At the r2SCAN level, C substituting for N (next to 4 Sc and 2 Y) in Y2Sc3N5 (space group Immm) (1 in 15) shows a substitutional energy of 4.3 eV. According to PBEsol, Hf$_{4}$N$_{3}$ (space group I4/mmm) (remark: doubtful: it includes the strain energy of another functional's geometry) has a ΔE$_{f}$ of -1.8 eV/atom. According to r2SCAN+D3(BJ), an Al atom occupying a Sn lattice site in NbSnS$_{4}$ (space group P$\bar{3}$m1) (1 of 4 replaced) has a lattice parameter a of 3.491 Å, a c lattice constant of 11.49 Å, a mean distance between the dopant and its 6 nearest neighbours of 2.415 Å and a relative change in volume per atom of -4.029 %. At the PBE level, a neutral Si vacancy in alpha-cristobalite silicon dioxide (space group P4$_{1}$2$_{1}$2) (cell size N$_{atoms}$ = 24) shows a calculated largest energy gap near the Fermi level of 4.364 eV and a calculated E$_{LUMO}$ − E$_{HOMO}$ of 0.958 eV. When undoped SiO2 (amorphous, fused silica) is measured, the band gap is 9.0 eV (298 K).